First-principles data

Q: What does r2SCAN+rVV10 give for the reaction O-Fe(iPr-amd)* + H2O + H2O → O-Fe(OH)* + HiPr-amd + H2O (co-reactant's ligand exchange; following O-H* + Fe(iPr-amd)2 → O-Fe(iPr-amd)* + HiPr-amd; the grafted Fe is bonded to one O and one OH of the surface; iPr-amd = N,N'-diisopropylacetamidinato) on α-cristobalite SiO₂(101) with 4.9 single Si-OH groups per nm² (cell cross-section 1.63 nm² parallel to the surface)?
A: The zero-point vibrational contribution to the activation energy out of the adsorbed precursor state is -0.18 eV, the zero-point vibrational energy (ZPVE) correction to the TS energy, relative to the separated reactants is 0.03 eV, the zero-point correction to the co-adsorption energy of both molecules before reaction is 0.21 eV and the ZPE correction to the reaction energy, separated reactants → separated products is 0.10 eV.